HSE06 ΔSCF on r²SCAN+rVV10 geometries gives a surface Ga atom (bonded to 4 O, and to N of the adsorbate; 1.8 Å below the adsorbate-free surface's top heavy atom) beside the adsorbed product of the step OH* + aniline → NHPh* + H2O on hydroxylated β-Ga2O3(010), with 5.8 terminal OH and 5.8 bridging OH per nm² (coverage 0.73 per nm²) (remark: its lab check passed, but had no case like this; its calibration, in a metal, may not carry over; the product may have lower forms) a core-level Ga 2p3/2 binding energy (from the vacuum level of the adsorbate-free surface, calibrated to one measured line) of 1122.37 eV. HISS predicts that an O vacancy near the interface of amorphous HfO2 on amorphous In3GaZn2O8 (4.4 Å into the amorphous HfO2 from interface 1, at a site bonded to 3 Hf, Fermi level at the VBM of amorphous In3GaZn2O8, against O2 molecules) (remark: one site in one model; not checked against measurements) has a formation energy (charge +1) of 3.21 eV and a formation energy (charge 0) of 6.85 eV. r2SCAN gives an N dangling bond (backed by two Si) with added H near the interface of SiO2 on Si3N4 (within non-crystalline Si3N4, 0.4 Å from interface no. 1) (remark: one site in one model; a lower structure may be missing; not checked against measurements) a binding energy (positive if bound) relative to a free H atom (charge 0 before and after) of 4.93 eV, a binding energy (positive if bound) relative to a free H atom (Fermi level at the VBM of amorphous Si3N4) of 4.93 eV, a binding energy (positive if bound) relative to a free H atom (Fermi level at mid-gap of amorphous Si3N4) of 3.41 eV and a binding energy (positive if bound) relative to a free H atom (Fermi level at the CBM of amorphous Si3N4) of 1.63 eV. r²SCAN with semicore states predicts that a Zn atom (bonded to 4 O at 1.93 to 2.11 Å) (the lower in coupling of 2 such) in amorphous oxide with a metal composition of In:Ga:Zn = 1:1:2 (pristine, quenched model 2) (remark: such values missed their lab check; a learned potential made the glass) has a quadrupole coupling C_Q of ⁶⁷Zn of -25.2 MHz. PBEsol predicts that lithium hopping between interstitial positions in GaN (path: the lowest for long-range travel along one line, charge +1) (remark: not checked against measurements) has a lowest principal value of the saddle's elastic dipole less the ground state's orientation average (positive if it expands the crystal) of -2.2 eV, a middle principal value of the saddle's elastic dipole less the ground state's orientation average (positive if it expands the crystal) of 3.9 eV and a highest principal value of the saddle's elastic dipole less the ground state's orientation average (positive if it expands the crystal) of 3.9 eV. r²SCAN+rVV10 gives rocksalt-structured Al0.75Sc0.25N with substitutional Ti (12.5% of cation sites) and charge-compensating cation vacancies (4.17% of cation sites) (zero pressure, one Al28Sc12Ti6N48 SQS) a volume per cation site of 18.50 Å³. PBEsol + defect scattering theory predicts that substitutional iridium on the molybdenum site (IrMo) in tetragonal MoSi2 (I4/mmm, No. 139) (remark: not checked against measurements; only the initial slope, as a whole at.% may add far less; may not be converged with the cell's size) has a residual resistivity in the dilute limit (averaged over directions) of 128 μΩ cm per at.%. RPBE//rev-vdW-DF2 predicts that NH overlayer on W(110) (cell cross-section 1.14 nm^2) has a mean formation energy per adsorbate (12.3 per nm², against NH3(g) and H2(g)) of -0.81 eV and a mean formation energy per adsorbate (14.1 per nm², against NH3(g) and H2(g)) of -0.73 eV. RPBE-D3//r²SCAN+rVV10 predicts that PH3 adsorbed on fluorinated rutile SnO2(110) with 4.7 terminal and 4.7 bridging F per nm² (associative (non-dissociative) adsorption at 0.78 nm⁻²) (remark: not checked against measurements; depends on the slab's thickness; at best metastable, as a reacted form is lower in r2SCAN+rVV10) has an adsorption energy (negative if bound) of -0.38 eV. RPBE//rev-vdW-DF2 predicts that dissociation of adsorbed SiH2SiH2 into 2 adsorbed SiH2 on the Si-terminated TaSi2(10-12) surface (remark: an adsorbate has partly split) has an activation barrier from the adsorbed reactant of 0.31 eV. ωB97M-V//ωB97X-D3(BJ) predicts that the gas-phase dissociative electron attachment e⁻ + GeH2(SMe2) → GeH(SMe2)⁻ (as loosely held pieces) + H (remark: not checked against measurements) has a thermochemical threshold energy at 0 K of 2.50 eV. scalar-relativistic PBE0 gives an isolated pair of neutral H and Xe atoms (lowest electronic state found, head-on collision, by centre-of-mass energy) (remark: not checked against measurements) a distance of closest approach (at 1 eV) of 1.816 Å, a distance of closest approach (at 3 eV) of 1.457 Å, a distance of closest approach (at 10 eV) of 1.114 Å, a distance of closest approach (at 30 eV) of 0.838 Å, a distance of closest approach (at 100 eV) of 0.568 Å and a distance of closest approach (at 300 eV) of 0.3683 Å. a collision-limit estimate on PBE0-D3(BJ) with Lindemann falloff predicts that the gas-phase reaction CH2CHCHO → CH2CHCO + H (remark: not checked against measurements) has a log10 of an upper bound on the rate constant in s⁻¹ (300 °C, in 100 Pa of N2) of -14.9. r2SCAN gives a single N-for-O substitution in an amorphous oxide with cation composition In:Ga:Zn = 3:2:1 (Fermi level at the conduction band edge, reference states ½N2 and ½O2, oxygen site with original nearest neighbors Ga (2.00 Å) and In (2.15, 2.17, 2.23 Å)) (remark: a learned potential made the glass; not checked against measurements, and a related check on crystals missed; a single hole may be bound too weakly; one site in one model) a formation energy (charge 0) of 4.99 eV. LDA on r²SCAN+rVV10 geometries predicts that a short-circuited thin-film capacitor of (001)-oriented P4mm PbTiO3 contacted by the SrO planes of two SrRuO3(001) electrodes (tFE = 17 cation layers, TiO2-terminated, film strain εxx = εyy = -1%, cubic perovskite SrRuO3 strained to the FE lattice, sharp interfaces, single domain) (remark: the same calculation in HSE06 missed its lab check; sensitive to spin; carriers spilled into the film in r2SCAN+rVV10, so barriers and fields reflect a pinned band edge, not the interface) has an electron barrier (interface that the polarization points away from) of 1.16 eV, an electron barrier (interface that the polarization points toward) of -0.29 eV, a hole barrier (interface that the polarization points away from) of 0.36 eV and a hole barrier (interface that the polarization points toward) of 1.80 eV. DLPNO-CCSD(T)/CBS//B3LYP-D4 plus ωB97M-V/SMD solvation gives the cleavage of the Si–H bond in the silicon cluster model SiH(SiH3)2–H by NH3 in aqueous solution (adduct-free direct pathway, 1 M etchant, 3 added explicit waters) (remark: this method missed its lab check) a Gibbs energy of the reactant complex relative to the separated reactants (25 °C) of 31.3 kJ/mol, a Gibbs energy of the intermediate relative to the separated reactants (with the bond broken and a new group on the center, 25 °C) of 165.1 kJ/mol and a Gibbs energy of the product complex relative to the separated reactants (25 °C) of 19.1 kJ/mol. ωB97M(2)//PBE0-D3(BJ) gives the gas-phase reaction Zn(OEt)2 + NH3 → Zn(NH2)(OEt) + EtOH (remark: not checked against measurements) a reaction enthalpy at 298 K of 16.4 kJ/mol. r²SCAN with HSE06 band edges gives substitutional boron on the nitrogen site (BN) in orthorhombic Si2CN4 (Aea2, No. 41) (on the 8b site with 1 C neighbours at a mean 1.21 Å, with chemical potentials relative to the elements of -2.75 eV for B and 0 eV for N) (remark: the host itself is unstable; the chemical potentials are unsure; not converged with the cell's size; not checked against measurements) a formation energy with Fermi level at valence band top (charge +2) of 2.47 eV, a formation energy with Fermi level at valence band top (charge +1) of 3.71 eV, a formation energy with Fermi level at valence band top (charge 0) of 6.61 eV, a formation energy with Fermi level at valence band top (charge -1) of 10.30 eV, a formation energy with Fermi level at valence band top (charge -2) of 15.21 eV and a formation energy with Fermi level in mid gap of 6.59 eV. rev-vdW-DF2 predicts that the reaction H2* → 2 H* on Ni-terminated δ-Ni2Si(100) (axes b < a < c) (remark: not checked against measurements) has a reaction energy (each species adsorbed separately) of 0.04 eV. r²SCAN+rVV10 gives a shorted ferroelectric capacitor with P4mm KNbO3(001) meeting the terminal Ru plane of RuAl(001) at both interfaces (film: 17 cation layers, termination: KO, electrodes: RuAl (CsCl prototype) strained to the film, model: abrupt single-domain, layer order: interface to interface in the direction of P) (remark: not checked against measurements; the electrode is strained by up to 5.8%) an out-of-plane polar cation-anion offset in cation plane 13 of 0.08 Å, an out-of-plane polar cation-anion offset in cation plane 14 of 0.14 Å, an out-of-plane polar cation-anion offset in cation plane 15 of 0.06 Å, an out-of-plane polar cation-anion offset in cation plane 16 of 0.13 Å and an out-of-plane polar cation-anion offset in cation plane 17 of -0.21 Å. ωB97M-V//r²SCAN+rVV10 predicts that the reaction O-H* + Ru(tmm)(CO)3 → O-Ru(CO)3(tmm·H)* (Ru(tmm)(CO)3 = tricarbonyl(trimethylenemethane)ruthenium) on amorphous SiO2 surface bearing 4.1 OH groups per nm² (simulation cell cross-section 1.45 nm²) (remark: r2SCAN+rVV10 missed its lab check on barriers; one patch of a glass that a learned potential made; the reference surface relaxed to a lower form; the slab has a lower form) has an activation barrier (from the adsorbed state) of 1.02 eV and a transition-state energy (relative to the separated reactants) of 0.13 eV. HSE06 on r²SCAN+rVV10 geometries gives ZrO2 + 9.38 at.% Zn (cation basis), orthorhombic Pbca, antipolar, with 4.69% of O sites empty to balance the dopant charge (zero pressure, one Zr29Zn3O61 SQS) (remark: not checked against measurements) a highest filled level relative to the polar Pca21 phase's (aligned at the anions) of -0.09 eV and a lowest empty level relative to the polar Pca21 phase's (aligned at the anions) of -0.15 eV. PBEsol on r²SCAN geometries predicts that slip by 1/6[11-2] on (111) in Cu (Fm-3m) (remark: not checked against measurements) has a unstable stacking fault energy (relaxed only along the normal) of 191 mJ/m² and a fault energy after the whole slip (relaxed only along the normal) of 45.5 mJ/m². binary-encounter-Bethe (BEB) theory on Hartree-Fock orbitals with an ωB97M-V threshold predicts that gaseous BBrI (name: bromoiodoboron) (remark: not checked against measurements) has a total electron-impact ionization cross section at 70 eV of 10.8 Å², a total electron-impact ionization cross section at 100 eV of 9.96 Å², a total electron-impact ionization cross section at 200 eV of 7.32 Å², a total electron-impact ionization cross section at 500 eV of 4.05 Å² and a total electron-impact ionization cross section at 1000 eV of 2.39 Å².